Simulation summary

compound	symmetry	system	functional	remark	total magnetic moment per atom [Bohr magnetons per atom]
TbAgTe₂(100) surface	P4̄2₁m, no. 113	6.9 Å thick film	PBEsol	not the ground state	1.50
CoNi5	P-6m2	(11-20) surface, 3.7 Å film	HSE06	doubtful: the run may have ended in a false, metastable or unconverged electronic or spin state	1.11
Mn2Ir	-	(010) film, about 7 Å thick, with Ru for the outermost Ir	r²SCAN	-	2.68
Fe₄Co₃(100) surface	I4/mmm, no. 139	5.6 Å thick film	PBEsol	-	2.34
Hf3V2S10	C2/m	sheet, 1 layer	r²SCAN	-	0.14
Ti2CrIr	Fm-3m	(110) surface, 4.3 Å film	PBEsol	-	0.56
Mn₂GaGe(100) surface	I4mm, no. 107	5.4 Å thick film	r²SCAN	-	1.53
Ti₂GaN	-	thin (112̄0)-oriented layer, film thickness ~9 Å, plane indexed on the ordered lattice, Hf replacing the outermost Ti atoms	PBEsol	-	0.04
Ru2IrRhCo	C2/c	-	r²SCAN	-	0.33
Mn₂Co₂SiGe(112̄0) surface	P6̄m2, no. 187	6.0 Å thick film	PBEsol	-	1.09
GdSbO₄	P2/c, no. 13	-	optB86b-vdW+U+SOC	-	1.16
SrRuNiO₆(112̄0) surface	P312, no. 149	7.5 Å thick film	r²SCAN	doubtful	0.22